At the LAK level, LuNiAl2 intermetallic (space group Cmcm) (crystal structure from r2SCAN, cell edges a, c, b in order of increasing length) shows a ballistic conductance per unit area across the (111) plane of 0.508 ×10¹⁵ S/m².

At the HSE06 hybrid DFT level, β-CuPd (remark: not checked against measurements) shows a ballistic conductance per unit area across the (001) plane of 0.670 ×10¹⁵ S/m², a ballistic conductance per unit area across the (110) plane of 0.567 ×10¹⁵ S/m², a ballistic conductance per unit area across the (111) plane of 0.596 ×10¹⁵ S/m² and an orientation-averaged ballistic conductance per unit area of 0.606 ×10¹⁵ S/m².

According to LAK, the rhodium boride Rh2B (space group Pnma) (DFT-r2SCAN optimised structure, b0 < a0 < c0) has a ballistic conductance per unit area across the (111) plane of 0.645 ×10¹⁵ S/m².

At the r²SCAN + spin-orbit coupling level, Mg2Pb intermetallic (space group Pnma) (DFT-r2SCAN optimised structure, b0 < a0 < c0) shows a ballistic conductance per unit area across the (001) plane of 0.215 ×10¹⁵ S/m², a ballistic conductance per unit area across the (100) plane of 0.249 ×10¹⁵ S/m², a ballistic conductance per unit area across the (010) plane of 0.250 ×10¹⁵ S/m², a ballistic conductance per unit area across the (110) plane of 0.255 ×10¹⁵ S/m², a ballistic conductance per unit area across the (101) plane of 0.240 ×10¹⁵ S/m² and a ballistic conductance per unit area across the (011) plane of 0.246 ×10¹⁵ S/m².

According to RPBE, the strontium nickel germanide SrNi2Ge (space group P6_3/mmc) (remark: not checked against measurements) has a ballistic conductance per unit area across the (0001) plane of 0.208 ×10¹⁵ S/m², a ballistic conductance per unit area across the (10-10) plane of 0.853 ×10¹⁵ S/m², a ballistic conductance per unit area across the (11-20) plane of 0.832 ×10¹⁵ S/m², a ballistic conductance per unit area across the (10-11) plane of 0.811 ×10¹⁵ S/m² and an orientation-averaged ballistic conductance per unit area of 0.679 ×10¹⁵ S/m².

At the r2SCAN meta-GGA level, the nickel copper antimonide NiCuSb2 (space group P-3m1) (crystal structure from r2SCAN) shows a ballistic conductance per unit area across the (0001) plane of 0.563 ×10¹⁵ S/m², a ballistic conductance per unit area across the (10-10) plane of 0.691 ×10¹⁵ S/m², a ballistic conductance per unit area across the (11-20) plane of 0.701 ×10¹⁵ S/m² and a ballistic conductance per unit area across the (10-11) plane of 0.636 ×10¹⁵ S/m².

According to r²SCAN + spin-orbit coupling, ZrBe2 (space group P6/mmm) (remark: not checked against measurements; the lattice has imaginary phonons at 295 K in one or more functionals) has a ballistic conductance per unit area across the (0001) plane of 0.938 ×10¹⁵ S/m², a ballistic conductance per unit area across the (10-10) plane of 0.639 ×10¹⁵ S/m², a ballistic conductance per unit area across the (11-20) plane of 0.657 ×10¹⁵ S/m², a ballistic conductance per unit area across the (10-11) plane of 0.833 ×10¹⁵ S/m² and an orientation-averaged ballistic conductance per unit area of 0.768 ×10¹⁵ S/m².

According to LAK, δ-ZrH2 (space group Fm-3m) (crystal structure from r2SCAN) (remark: the lattice has imaginary phonons at 295 K in one or more functionals) has a ballistic conductance per unit area across the (001) plane of 0.533 ×10¹⁵ S/m², a ballistic conductance per unit area across the (110) plane of 0.550 ×10¹⁵ S/m² and a ballistic conductance per unit area across the (111) plane of 0.560 ×10¹⁵ S/m².

At the LAK level, ZrCuGa intermetallic (space group P6_3/mmc) (crystal structure from r2SCAN) (remark: the lattice has imaginary phonons at 295 K in one or more functionals) shows a ballistic conductance per unit area across the (0001) plane of 0.711 ×10¹⁵ S/m², a ballistic conductance per unit area across the (10-10) plane of 0.624 ×10¹⁵ S/m², a ballistic conductance per unit area across the (11-20) plane of 0.643 ×10¹⁵ S/m² and a ballistic conductance per unit area across the (10-11) plane of 0.696 ×10¹⁵ S/m².

According to r²SCAN + spin-orbit coupling, C40 TaGe2 (crystal structure from r2SCAN) has a ballistic conductance per unit area across the (0001) plane of 0.363 ×10¹⁵ S/m², a ballistic conductance per unit area across the (10-10) plane of 0.418 ×10¹⁵ S/m², a ballistic conductance per unit area across the (11-20) plane of 0.431 ×10¹⁵ S/m² and a ballistic conductance per unit area across the (10-11) plane of 0.425 ×10¹⁵ S/m².

At the LAK level, CaPtSn (space group Pnma) (r2SCAN structure, axes b < a < c) shows a ballistic conductance per unit area across the (001) plane of 0.381 ×10¹⁵ S/m², a ballistic conductance per unit area across the (100) plane of 0.267 ×10¹⁵ S/m², a ballistic conductance per unit area across the (010) plane of 0.411 ×10¹⁵ S/m², a ballistic conductance per unit area across the (110) plane of 0.375 ×10¹⁵ S/m², a ballistic conductance per unit area across the (101) plane of 0.348 ×10¹⁵ S/m² and a ballistic conductance per unit area across the (011) plane of 0.425 ×10¹⁵ S/m².

According to TASK, AlTi2N MAX phase (remark: not checked against measurements) has a ballistic conductance per unit area across the (0001) plane of 0.476 ×10¹⁵ S/m², a ballistic conductance per unit area across the (10-10) plane of 0.534 ×10¹⁵ S/m², a ballistic conductance per unit area across the (11-20) plane of 0.536 ×10¹⁵ S/m², a ballistic conductance per unit area across the (10-11) plane of 0.548 ×10¹⁵ S/m² and an orientation-averaged ballistic conductance per unit area of 0.551 ×10¹⁵ S/m².

According to HSE06 hybrid DFT, hcp Zn (space group P6_3/mmc) (remark: not checked against measurements) has a ballistic conductance per unit area across the (0001) plane of 0.848 ×10¹⁵ S/m², a ballistic conductance per unit area across the (10-10) plane of 0.705 ×10¹⁵ S/m², a ballistic conductance per unit area across the (11-20) plane of 0.752 ×10¹⁵ S/m², a ballistic conductance per unit area across the (10-11) plane of 0.764 ×10¹⁵ S/m² and an orientation-averaged ballistic conductance per unit area of 0.794 ×10¹⁵ S/m².

At the HSE06 hybrid DFT level, Sc2RuIn intermetallic (space group P4/mmm) (crystal structure from r2SCAN) shows a ballistic conductance per unit area across the (001) plane of 0.452 ×10¹⁵ S/m², a ballistic conductance per unit area across the (100) plane of 0.282 ×10¹⁵ S/m², a ballistic conductance per unit area across the (110) plane of 0.322 ×10¹⁵ S/m², a ballistic conductance per unit area across the (101) plane of 0.355 ×10¹⁵ S/m² and a ballistic conductance per unit area across the (111) plane of 0.359 ×10¹⁵ S/m².

According to HSE06 hybrid DFT, Li2AgSn intermetallic (space group F-43m) (crystal structure from r2SCAN) has a ballistic conductance per unit area across the (001) plane of 0.612 ×10¹⁵ S/m², a ballistic conductance per unit area across the (110) plane of 0.611 ×10¹⁵ S/m² and a ballistic conductance per unit area across the (111) plane of 0.626 ×10¹⁵ S/m².

At the r2SCAN meta-GGA level, the copper sulfide CuS2 (space group Pnnm) (remark: not checked against measurements) shows a ballistic conductance per unit area across the (111) plane of 0.617 ×10¹⁵ S/m² and an orientation-averaged ballistic conductance per unit area of 0.614 ×10¹⁵ S/m².

According to r2SCAN meta-GGA, SrAg5 (space group P6/mmm) (r2SCAN structure) has a ballistic conductance per unit area across the (0001) plane of 0.768 ×10¹⁵ S/m², a ballistic conductance per unit area across the (10-10) plane of 0.526 ×10¹⁵ S/m², a ballistic conductance per unit area across the (11-20) plane of 0.539 ×10¹⁵ S/m² and a ballistic conductance per unit area across the (10-11) plane of 0.704 ×10¹⁵ S/m².

At the DFT (PBEsol) level, the hafnium zinc antimonide Hf5ZnSb3 (space group P6_3/mcm) (crystal structure from r2SCAN) shows a ballistic conductance per unit area across the (0001) plane of 0.318 ×10¹⁵ S/m², a ballistic conductance per unit area across the (10-10) plane of 0.283 ×10¹⁵ S/m², a ballistic conductance per unit area across the (11-20) plane of 0.283 ×10¹⁵ S/m² and a ballistic conductance per unit area across the (10-11) plane of 0.322 ×10¹⁵ S/m².

At the r²SCAN + spin-orbit coupling level, FeB-type HfSi (remark: not checked against measurements) shows a ballistic conductance per unit area across the (001) plane of 0.163 ×10¹⁵ S/m², a ballistic conductance per unit area across the (100) plane of 0.188 ×10¹⁵ S/m², a ballistic conductance per unit area across the (010) plane of 0.203 ×10¹⁵ S/m², a ballistic conductance per unit area across the (110) plane of 0.197 ×10¹⁵ S/m², a ballistic conductance per unit area across the (101) plane of 0.176 ×10¹⁵ S/m² and a ballistic conductance per unit area across the (011) plane of 0.194 ×10¹⁵ S/m².

At the LAK level, CrB-type TaB (r²SCAN geometry, c < a < b setting) shows a ballistic conductance per unit area across the (001) plane of 0.553 ×10¹⁵ S/m², a ballistic conductance per unit area across the (100) plane of 0.439 ×10¹⁵ S/m², a ballistic conductance per unit area across the (010) plane of 0.545 ×10¹⁵ S/m², a ballistic conductance per unit area across the (110) plane of 0.456 ×10¹⁵ S/m², a ballistic conductance per unit area across the (101) plane of 0.483 ×10¹⁵ S/m² and a ballistic conductance per unit area across the (011) plane of 0.555 ×10¹⁵ S/m².

According to r²SCAN + spin-orbit coupling, the lanthanum osmium boride LaOs4B4 (space group P4_2/n) (crystal structure from r2SCAN) has a ballistic conductance per unit area across the (001) plane of 0.383 ×10¹⁵ S/m², a ballistic conductance per unit area across the (100) plane of 0.275 ×10¹⁵ S/m², a ballistic conductance per unit area across the (110) plane of 0.271 ×10¹⁵ S/m², a ballistic conductance per unit area across the (101) plane of 0.358 ×10¹⁵ S/m² and a ballistic conductance per unit area across the (111) plane of 0.342 ×10¹⁵ S/m².

According to r²SCAN + spin-orbit coupling, the scandium palladium germanide ScPdGe (space group P-62m) (crystal structure from r2SCAN) has a ballistic conductance per unit area across the (0001) plane of 0.593 ×10¹⁵ S/m², a ballistic conductance per unit area across the (10-10) plane of 0.408 ×10¹⁵ S/m², a ballistic conductance per unit area across the (11-20) plane of 0.409 ×10¹⁵ S/m² and a ballistic conductance per unit area across the (10-11) plane of 0.580 ×10¹⁵ S/m².

According to LAK, SrCu2Ga intermetallic (space group R-3m) (crystal structure from r2SCAN) has a ballistic conductance per unit area across the (0001) plane of 0.222 ×10¹⁵ S/m², a ballistic conductance per unit area across the (10-10) plane of 0.730 ×10¹⁵ S/m², a ballistic conductance per unit area across the (11-20) plane of 0.716 ×10¹⁵ S/m² and a ballistic conductance per unit area across the (10-11) plane of 0.711 ×10¹⁵ S/m².

At the DFT (PBEsol) level, B2 ScIr (space group Pm-3m) (r2SCAN structure) shows a ballistic conductance per unit area across the (001) plane of 0.273 ×10¹⁵ S/m², a ballistic conductance per unit area across the (110) plane of 0.299 ×10¹⁵ S/m² and a ballistic conductance per unit area across the (111) plane of 0.307 ×10¹⁵ S/m².

At the r2SCAN meta-GGA level, orthorhombic MoGe2 (DFT-r2SCAN optimised structure, b0 < a0 < c0) shows a ballistic conductance per unit area across the (111) plane of 0.0792 ×10¹⁵ S/m².

At the r²SCAN + spin-orbit coupling level, hexagonal Pd2Ge (space group P-62m) (r2SCAN structure) shows a ballistic conductance per unit area across the (0001) plane of 0.520 ×10¹⁵ S/m², a ballistic conductance per unit area across the (10-10) plane of 0.393 ×10¹⁵ S/m², a ballistic conductance per unit area across the (11-20) plane of 0.396 ×10¹⁵ S/m² and a ballistic conductance per unit area across the (10-11) plane of 0.479 ×10¹⁵ S/m².

According to r2SCAN meta-GGA, L12 Ni3Ge (space group Pm-3m) (crystal structure from r2SCAN) has a ballistic conductance per unit area across the (001) plane of 0.270 ×10¹⁵ S/m², a ballistic conductance per unit area across the (110) plane of 0.301 ×10¹⁵ S/m² and a ballistic conductance per unit area across the (111) plane of 0.303 ×10¹⁵ S/m².

According to r2SCAN meta-GGA, Nb3AsTe3 (space group P6_3/m) (crystal structure from r2SCAN) has a ballistic conductance per unit area across the (0001) plane of 0.208 ×10¹⁵ S/m², a ballistic conductance per unit area across the (10-10) plane of 0.110 ×10¹⁵ S/m², a ballistic conductance per unit area across the (11-20) plane of 0.109 ×10¹⁵ S/m² and a ballistic conductance per unit area across the (10-11) plane of 0.197 ×10¹⁵ S/m².

At the HSE06 hybrid DFT level, Zr2Ni2Sn intermetallic (space group P4/mbm) (crystal structure from r2SCAN) shows a ballistic conductance per unit area across the (001) plane of 0.694 ×10¹⁵ S/m², a ballistic conductance per unit area across the (100) plane of 0.230 ×10¹⁵ S/m², a ballistic conductance per unit area across the (110) plane of 0.224 ×10¹⁵ S/m², a ballistic conductance per unit area across the (101) plane of 0.633 ×10¹⁵ S/m² and a ballistic conductance per unit area across the (111) plane of 0.587 ×10¹⁵ S/m².

According to DFT (PBEsol), TiCr2 intermetallic (space group Fd-3m) (remark: not checked against measurements) has a ballistic conductance per unit area across the (001) plane of 0.614 ×10¹⁵ S/m², a ballistic conductance per unit area across the (110) plane of 0.623 ×10¹⁵ S/m², a ballistic conductance per unit area across the (111) plane of 0.617 ×10¹⁵ S/m² and an orientation-averaged ballistic conductance per unit area of 0.622 ×10¹⁵ S/m².

At the r²SCAN + spin-orbit coupling level, LuNiSn (space group Pnma) (r2SCAN structure, axes b < a < c) shows a ballistic conductance per unit area across the (111) plane of 0.478 ×10¹⁵ S/m².

According to DFT (PBEsol), Ca3Au (space group Pnma) (r2SCAN structure, axes c < a < b) has a ballistic conductance per unit area across the (111) plane of 0.311 ×10¹⁵ S/m².